Formula	Symmetry	Method	Result
Li4CuAl3O8	R-3m	r2SCAN	Al NQCC (absolute value) 2.17 MHz; highest-frequency Al NQR line 0.637 MHz
Mg6Au5Sn	Immm	r2SCAN	CIE 1976 lightness 95; a* coordinate in CIELAB color space 0.00; color parameter b* 0.00; metric chroma C*$_{ab}$ 1
Ba2SnBiP	P21/m	r²SCAN+rVV10	onset of interband transitions 0.46 eV; solar energy absorption of an opaque layer 63 %; daylight transmission at 10 nm thickness 36 %; energy width ΔE of the hyperbolic window 0.00 eV; average interband ε₂ between 800 and 2500 nm 5.1
trigonal Mn$_{2}$Ga$_{2}$Si	P$\bar{3}$m1, trigonal	r2SCAN	shear modulus 53.1 GPa; elastic modulus (E) 138 GPa; Poisson's ratio ν 0.30; crystal density 6.39 g/cm3; hydrostatic bulk modulus 113 GPa; A^U 1.8